{"compound": "SnGeS2Se2", "space_group": "Pm, monoclinic", "system": "2D form, number of layers: 1", "method": "PBE+D3(BJ)", "average distance from each atom to its closest neighbor [Å]": 2.522, "distance between the outermost atomic planes [Å]": 3.032, "unit-cell parameter a [Å]": 3.630, "unit-cell parameter b [Å]": 6.292}
{"compound": "TiMo2ReS8", "space_group": "Pmm2", "method": "PBE+D3(BJ)", "DOS within ~0.4 eV of EF [states/eV per atom]": 0.445}
{"compound": "orthorhombic tin(II) fluoride", "system": "(0 0 1) slab, film thickness 16.5 Å", "method": "DFT-PBEsol", "average distance from each atom to its closest neighbor [Å]": 2.078, "slab thickness d between the centres of the outermost atoms [Å]": 16.52, "minimum interatomic distance [Å]": 2.073}
{"compound": "hexagonal nickel(II) selenide", "system": "(10-10) slab, film thickness 9.4 Å", "method": "DFT-PBE", "work function φ [eV]": 4.98}
{"compound": "CsK3Pt2C4", "space_group": "P3m1, trigonal", "method": "DFT-PBE", "remark": "doubtful: the cell and its end members may not have kept one structure", "mixing enthalpy with respect to P-3m1 Cs2PtC2 and P-3m1 K2PtC2 [meV atom⁻¹]": 17.19}
{"compound": "Cd2Hg6SeSTe6", "space_group": "R3m, rhombohedral", "method": "PET-MAD-S 1.6 (machine-learned potential)", "Hill-averaged shear modulus GH [GPa]": 11.68, "Young's modulus E in the Hill approximation [GPa]": 31.99, "elastic tensor component C11 [GPa]": 61.88, "elastic tensor component C12 [GPa]": 32.78, "elastic tensor component C13 [GPa]": 27.89, "elastic tensor component C33 [GPa]": 67.90}
{"compound": "lithium metal", "system": "(11-20) surface slab, ~8 Å thick", "method": "DFT-PBEsol", "work function φ [eV]": 2.90}
{"compound": "smithsonite (zinc carbonate)", "method": "DFT-PBEsol", "unit-cell parameter a [Å]": 4.665, "cell parameter along the c axis [Å]": 14.88, "observed": "a = 4.653, c = 15.025 Å (calcite type (smithsonite), 299 K, X-ray diffraction)"}
{"compound": "Pb5Sn2S4Se3", "space_group": "C2, monoclinic", "system": "point defect V_S^× (site 4 of 4), 28-atom supercell, elemental reference states", "method": "r2SCAN+rVV10", "remark": "doubtful: it includes the strain energy of another functional's geometry", "formation energy [eV]": 2.56}
{"compound": "In3Ga2", "space_group": "I4/mmm", "system": "Sn substituting for In (12-fold site), 1 in 15", "method": "DFT (LDA)", "remark": "doubtful: it includes the strain energy of another functional's geometry", "ΔE_sub [eV]": 0.23}
{"compound": "Ti2HfCN2", "space_group": "I4/mmm", "system": "Sn substituting for Ti, 1 in 10", "method": "DFT-PBE", "ΔE_sub [eV]": 5.71}
{"compound": "Si5C3Ge2", "space_group": "C2, monoclinic", "system": "point defect C_Ge^×, 30-atom supercell, elemental reference states", "method": "SevenNet-l3i5 (machine-learned potential)", "formation energy [eV]": 0.35}